Calculated properties

With rev-vdW-DF2, we obtain for CHOH* on CH2CHCH2-precovered Mo(110), 2.7 CH2CHCH2 nm⁻² (supercell area of 1.12 nm²) (remark: an adsorbed state may be short-lived) a shortest bond from adsorbate C to surface Mo of 2.15 Å, a shortest bond from adsorbate O to surface Mo of 2.31 Å, a C-H bond length within the adsorbate of 1.12 Å, a C-O bond length within the adsorbate of 1.49 Å and a O-H bond length within the adsorbate of 0.98 Å.